DFT results

Cu4Pd2AuSn (Amm2)
functional: DFT-r2SCAN
theoretical density: 11.38 g/cm3
average nearest-neighbor distance ⟨d_NN⟩: 2.640 angstrom
lattice constant a: 4.434 angstrom
cell length b: 5.467 angstrom
unit cell dimension c: 9.420 angstrom
average bond length from Cu to its 12 closest atoms: 2.717 angstrom

Y4HfZrAs5P (Cm)
functional: DFT-r2SCAN
theoretical density: 6.334 g/cm3
average nearest-neighbor distance ⟨d_NN⟩: 2.784 angstrom
lattice constant a: 20.84 angstrom
cell length b: 3.983 angstrom
unit cell dimension c: 6.900 angstrom
lattice angle β of the conventional cell: 109.3 °

FrRbK2Br3Cl (Pm)
functional: DFT-r2SCAN
theoretical density: 3.450 g/cm3
average nearest-neighbor distance ⟨d_NN⟩: 3.317 angstrom
lattice constant a: 8.360 angstrom
cell length b: 4.790 angstrom
unit cell dimension c: 8.435 angstrom
lattice angle β of the conventional cell: 109.5 °

Ti3Pt3Ge2Si (P-62m)
functional: DFT-r2SCAN
theoretical density: 10.86 g/cm3
average nearest-neighbor distance ⟨d_NN⟩: 2.545 angstrom
lattice constant a: 6.519 angstrom
unit cell dimension c: 3.749 angstrom
average bond length from Pt to its 4 closest atoms: 2.487 angstrom